1. cleavage of free NbCl$_5$(CO)⁺ into NbCl$_5$ and CO with the charge remaining on NbCl$_5$: ωB97M-V//ωB97X-D3(BJ) (remark: not checked against measurements) fragmentation energy at 0 K 0.50 eV
2. 4H-polytype SiC, (000-1) surface with bilayer steps, remaining dangling bonds terminated by H, reaction SiHCl3(g) → SiCl3* + H* (dissociative adsorption) at two neighbouring atoms of a step's edge (bare Si and bare Si), 2.62 nm² supercell: r2SCAN+rVV10 (remark: not checked against measurements; a structure isn't fully relaxed; its electronic state is in doubt) energy of adsorption before reaction, with negative values for bound states -0.40 eV, reaction energy relative to the separated reactants -3.03 eV
3. wurtzite AlN with Gd on 8.33% of the cation sites, (0001) film at 0% biaxial strain, one quasi-random Al44Gd4N48 cell: r²SCAN (remark: not checked against measurements) c-axis longitudinal speed of sound under open-circuit conditions 9.59 km/s
4. gas-phase reaction [Pb(OMe)2]2 → 2 Pb(OMe)2: a collision-limit estimate on PBE0-D3(BJ) (remark: not checked against measurements) maximum possible log10 k∞ at 200 °C, k∞ in s⁻¹ 1.2, maximum possible log10 k∞ at 300 °C, k∞ in s⁻¹ 4.5, maximum possible log10 k∞ at 400 °C, k∞ in s⁻¹ 6.7
5. InGaZnO$_4$ in the amorphous state, Zn atom (neighbours O at 1.86, 1.91, 1.99 and 2.11 Å; nearest metal In at 2.97 Å; 2.72 Å from the defect) at interstitial H (charge 0; as H on metal; nearest metals Zn at 1.7 Å, Zn at 2.7 Å, Zn at 2.8 Å, Ga at 2.9 Å and Zn at 3.0 Å): HSE06 on r2SCAN geometries (remark: a learned potential made the glass; the isotropic part lacks core polarization; this form is never the stable one in HSE06) Fermi contact term a$_{iso}$ for ⁶⁷Zn -7.5 MHz, ⁶⁷Zn hyperfine coupling A$_{xx}$ (smallest-magnitude principal value) -7.3 MHz, principal ⁶⁷Zn hyperfine coupling constant of intermediate magnitude -7.5 MHz, principal value of A(⁶⁷Zn) with the largest magnitude -7.9 MHz
6. Ga$_2$O$_3$ in the amorphous state, Ga atom (bonded to 5 O; to 4 O without the defect; 3.47 Å from the defect) at an O vacancy (charge +2; the missing O was bonded to 3 Ga; nearest metals Ga at 2.4 Å, Ga at 2.5 Å, Ga at 2.6 Å, Ga at 3.5 Å and Ga at 3.5 Å): HSE06 on r2SCAN geometries (remark: such values missed their lab check; a learned potential made the glass; includes a lasting rearrangement of the glass) quadrupole interaction constant C_Q of the ⁷¹Ga nucleus -37.1 MHz
7. an extra Sn atom in amorphous Ta2N, relaxed from the largest voids, mean over sites: r²SCAN (remark: this method missed its lab check; a learned potential made the glass; the glass settled further at some sites; single hops understate the barrier to diffusion) minimum migration energy for one hop 2.13 eV, transition-state solution energy for the easiest hop, relative to bulk tin 3.24 eV
8. clean Mo(110) surface, inhibitor layer of thiophene (bound by thiophene → C4H4S*), in-plane cell area 1.54 nm², areal density of 0.7 molecules/nm²: r2SCAN+rVV10 electron work function 4.36 eV
9. gaseous MoO2(acac), name: (acetylacetonato)dioxomolybdenum: ωB97M-V//ωB97X-D3(BJ) contribution of molybdenum 4d atomic orbitals to the molecular orbital that loses an electron on vertical ionization 65 %, contribution of oxygen 2p atomic orbitals to the molecular orbital that loses an electron on vertical ionization 24 %, contribution from outside the free atoms' occupied shells to the orbital emptied by vertical ionisation 5 %, hole-orbital RMS radius (vertical ionisation) 1.4 Å
10. the gas-phase dissociative electron attachment e⁻ + CH2BrI → CH2I⁻ + Br: B2GP-PLYP-D3(BJ)//ωB97X-D3(BJ) (remark: not checked against measurements) thermochemical threshold at 0 K 1.67 eV
11. the gas-phase dissociative electron attachment e⁻ + MnOBr → MnO + Br⁻: r2SCAN-D4//ωB97X-D3(BJ) (remark: not checked against measurements) thermochemical threshold at 0 K -0.38 eV
12. interstitial H in non-crystalline In-Zn oxide of metal ratio In:Zn = 1:3: DD-PBE0 (remark: a learned potential made the glass; not checked against measurements; leaves out levels buried in the valence band; some of its traps are shallow in r2SCAN, and may ionise in a larger cell) standard deviation over sites of the filled Kohn-Sham defect level (charge -1, as a hydroxyl beside two trapped electrons) 0.41 eV
13. gas-phase reaction SeHPh → SeH + Ph: a collision-limit estimate on ωB97M(2)//PBE0-D3(BJ) (remark: not checked against measurements) maximum possible log10 k∞ at 200 °C, k∞ in s⁻¹ -17.8, maximum possible log10 k∞ at 300 °C, k∞ in s⁻¹ -11.7, maximum possible log10 k∞ at 400 °C, k∞ in s⁻¹ -7.4
14. amorphous oxide of In and Ga in the atomic ratio 1:1, O atom (bonded to 3 In and 1 Ga; 2.69 Å from the defect) at an O vacancy holding two H (charge +2; as one H on metal and a hydroxyl; the missing O was bonded to 1 In and 2 Ga; nearest metals Ga at 1.6 Å, In at 2.1 Å, Ga at 2.7 Å, Ga at 3.0 Å and In at 3.2 Å): r²SCAN (remark: such values missed their lab check; a learned potential made the glass; the sign means little, as η is near 1) ¹⁷O quadrupolar coupling constant C_Q 2.43 MHz, quadrupole asymmetry parameter η 0.90
15. reaction of adsorbed N,N'-dimethylacetamidinate with adsorbed N$_2$H$_4$ to give adsorbed N,N'-dimethylacetamidine and adsorbed NH$_2$NH on Ru(10-15), HMe-amd: N,N'-dimethylacetamidine, Me-amd: N,N'-dimethylacetamidinate: rev-vdW-DF2 (remark: not checked against measurements) reaction energy with each species adsorbed separately -0.16 eV
16. clean m-HfO$_2$(-111), surface O atom (bonded to 2 Hf, and to Si of the adsorbate; 0.1 Å above the adsorbate-free surface's top heavy atom) beside reacted SiMe2(NMe2)2 (split into C4H12NSi (on Hf and O) and C2H6N (on Hf)), adsorbate coverage of 0.76 per nm²: r2SCAN+rVV10 (remark: other products may be lower) d$_{min}$(O–Hf) 2.12 Å, maximum O–Hf bond length 2.25 Å, surface–adsorbate O–Si bond length 1.63 Å
17. fragmentation of Cu(111)-bound BN(C(CH$_3$)(NCH$_3$))(CH$_3$) into adsorbed atomic boron and adsorbed N,N'-dimethylacetamidinate (Me-amd), Me-amd: N,N'-dimethylacetamidinate: r2SCAN+rVV10//rev-vdW-DF2 (remark: not checked against measurements) reaction energy with each species adsorbed separately 1.71 eV
18. gaseous Ga(iPr-guan)2(NMe2), from the crystal with space group P21/c, 4 formula units per primitive cell: rev-vdW-DF2 dipole moment 3.51 D, mean Ga-N bond length 2.044 Å
19. C in place of one Co atom 2.1 Å below the Al/Co-terminated CoAl(110) surface, C relaxes off the site: BEEF-vdW on rescaled rev-vdW-DF2 geometries (remark: the same calculation in rev-vdW-DF2 missed its lab check on pure metals) E$_f$(C_Co) referenced to CH$_4$(g) − 2 H$_2$(g) and to FM bulk Co 3.87 eV, energy change on moving the impurity to this site from an equivalent site 4.1 Å below the surface -1.53 eV
20. CH-on-Te defect in unsupported monolayer GaTe: dielectric-dependent range-separated hybrid r2SCAN (remark: a charge is only barely stable) thermodynamically stable charge state with the Fermi level at mid-gap -1 e, most positive stable charge state 1 e, lowest thermodynamically stable charge state -1 e
21. wurtzite gallium mononitride, H$_{\mathrm{i}}$–Ge$_{\mathrm{Ga}}$ center, charge 0, Cs symmetry, local vibrational mode: the highest of 3, mainly a stretch of Ge-H: r²SCAN change in harmonic wavenumber upon deuteration at the defect's H site -487.1 1/cm, harmonic isotopic frequency ratio ω_H/ω$_D$ (D substituted for the H atom of the defect) 1.396
22. an O vacancy in amorphous In-Zn oxide (In:Zn = 1:2), 156-atom sample no. 2, Fermi level at the conduction band minimum, against ½O2: HSE06 (relaxed in HSE06) (remark: a learned potential made the glass; not checked against measurements; corrected for the glass's own relaxation) site-minimum formation energy, charge +2 1.60 eV, site-minimum formation energy, charge 0 2.28 eV
23. coherently strained Mo on Rh(111), 2 ML: r2SCAN+rVV10 (remark: the slab's magnetism may be an artefact) WF 5.35 eV, d$_{min}$(first layer–Rh_sub) 2.66 Å, Bader charge per atom in the first layer 0.34 e, magnitude of the Hirshfeld spin moment per top-layer atom 0.00 μB, d-band centre of the outermost atomic layer, referenced to the Fermi energy -0.03 eV
24. H-terminated Si(110) except at the reaction site, reaction Ge2H6(g) → Ge2H5* + H* (dissociative adsorption) at two top atoms that surface each other across a trough (bare Si and bare Si), 1.25 nm² supercell: transition-state theory on r2SCAN+rVV10 (remark: this method missed its lab check on barriers; a barrierless path may exist) log10 of the rate constant in s⁻¹ from the adsorbed state at 800 °C 12.1
25. RhCp(CO)2 adsorbed on Rh(111) precovered with 5.1 O per nm², supercell area of 1.57 nm²: rev-vdW-DF2 net atoms-in-molecules (AIM) charge of the adsorbate 0.16 e, work function change upon adsorption, ΔΦ -0.87 eV, ω$_{max}$ of the adsorbate (harmonic) 3162 1/cm
26. the gas-phase reaction Mg(acac)2(NCMe) → Mg(acac)2 + MeCN, NCMe: acetonitrile, acac: acetylacetonato: PBE0-D3(BJ) (remark: not checked against measurements) bond dissociation enthalpy at 298 K 26.1 kJ mol⁻¹, ΔS of reaction at T = 298 K and p = 1 bar 113 J/(mol K)
27. amorphous Al2O3 with 7.2 OH per nm², reaction [C4H10O3P]* + Ru(tmm)(CO)3 → [C4H10O3P]Ru(tmm)(CO)2* + CO (Ru(tmm)(CO)3 = tricarbonyl(trimethylenemethane)ruthenium) at a full inhibitor layer of butylphosphonic acid (bound by BuPO3H2 + OH* → PC4H10O3* + H2O; 5.4 per nm²), 1.11 nm² cell, gas at 10 Pa: transition-state theory on ωB97M-V//r2SCAN+rVV10 (remark: not checked against measurements; from a constrained structure, not a true saddle; one patch of a glass that a learned potential made; the reference layer relaxed to a lower form; the slab has a lower form; with estimated vibrations) Arrhenius activation energy for reaction from the adsorbed state (250 °C) 3.54 eV, log10 of the first-order rate constant for reaction of the adsorbed species, in s⁻¹, at 250 °C -22.1, log10 of the reaction probability at 250 °C -34.8
28. gas-phase protolysis CuCl + HN(CH3)2 → Cu(N(CH3)2) + HCl: ωB97X-D3(BJ) molar reaction entropy Δ$_r$S at T = 298 K and p = 1 bar -5.3 J/(mol K), zero-point energy difference (products minus reactants) -15.9 kJ mol⁻¹
29. amorphous Si$_{46}$N$_{32}$C$_{26}$H$_{28}$ (SiCN:H, [H] = 21 at.%), one CO2 molecule, at the migration bottleneck of one glass model, centred 1.41 Å from the nearest atom before gas insertion, tightest contact 1.91 Å from guest C to host H: r2SCAN+rVV10 (remark: not checked against measurements; the glass is a bond-switching model; for the intact gas, which may also react with the glass; the gas reacts beyond the saddle) permeation barrier (highest point on the lowest-barrier path through the glass, relative to the free gas) 2.10 eV, diffusion barrier (highest point on the lowest-barrier path through the glass, relative to the lowest-energy site) 1.67 eV, zero-point energy correction to the permeation barrier 0.04 eV
30. non-crystalline SiOCN with 11 atom % H (represented by Si$_{40}$O$_{40}$N$_{18}$C$_{10}$H$_{14}$), one CO molecule: rev-vdW-DF2 on r2SCAN+rVV10 geometries (remark: not checked against measurements; the glass is a bond-switching model; for the intact gas, which may also react with the glass) E(host + gas) − E(host) − E(free gas) at the most stable site (median of 5 cells) -0.34 eV
31. O vacancy in a stack of amorphous SiO$_2$ sandwiched between W(110) electrodes, with an excess of 1.8 O per nm², amorphous SiO$_2$ region, 3.9 Å away from the last atomic plane of the electrode at interface 1, bonded to 2×Si, 8.8×10¹³ cm⁻²: HSE06 (remark: one site in one model; not checked against measurements) formation energy at the Fermi energy of the electrode, using the O$_2$ molecule as the chemical potential reference 4.80 eV, O scavenging energy with the electrode interior taking up this site's O interstitially (negative = energy gain) 5.66 eV, O transfer energy from this site to the nearer interface (negative = favourable) 0.78 eV
32. one H atom filling a single Si vacancy in the uppermost plane of the Ni/Si-terminated NiSi (111) facet, axes b < a < c, H sits at the side of the vacancy, whose formation is included: RPBE on rescaled rev-vdW-DF2 geometries (remark: the same calculation in rev-vdW-DF2 missed its lab check on pure metals) substitution energy (H taken from gaseous ½ H2, Si returned to solid Si) 0.66 eV, energy change on moving the impurity to this site from an equivalent site 4.9 Å below the surface -0.96 eV